Simulation summary

| formula | space group | functional | result |
|---|---|---|---|
| palladium silver sulfide Pd6Ag5S | Immm, No. 71 | DFT-r2SCAN | 4d orbital population per Pd atom (occupied states) 9.4; centre of gravity of the occupied Pd 4d states with respect to the Fermi energy -2.45 eV; 4d orbital population per Ag atom (occupied states) 9.9; centre of gravity of the occupied Ag 4d states with respect to the Fermi energy -4.33 eV; 3p orbital population per S atom (occupied states) 4.3; centre of gravity of the occupied S 3p states with respect to the Fermi energy -5.92 eV |
| Ta2PdPt6 intermetallic | C2/m, No. 12 | DFT-r2SCAN | real relative permittivity (n² − k²) at 633 nm 1.4; imaginary part of the dielectric function at 633 nm 31 |
| protactinium neptunium plutonium sulfide PaNpPu2S4 | P2/m, No. 10 | DFT-r2SCAN | size of the spin moment per protactinium atom with spin-orbit interaction included 0.37 μ_B; size of the spin moment per neptunium atom with spin-orbit interaction included 3.49 μ_B; size of the spin moment per plutonium atom with spin-orbit interaction included 4.66 μ_B; total spin moment M_spin with spin–orbit coupling (SOC) 3.59 μB per formula unit |
| scandium nickel germanide Sc3Ni4Ge4 | Immm, No. 71 | DFT-r2SCAN | unscreened intraband plasma energy 2.69 eV; minimum principal-axis bare plasma energy ħω_p,min 2.11 eV; lowest plasmon excitation energy 17.06 eV; solar absorptance at zero transmittance 49 %; luminous transmittance of a 10 nm thick film 22 %; hyperbolic bandwidth 0.00 eV |